At the r2SCAN+rVV10 level, trinickel phosphide (110) [I-4] on germanium telluride (11-20) [R3m] (remark: this method failed a lab check: work of separation) shows a work per unit area to separate the interface into two free surfaces of 1.45 J/m2.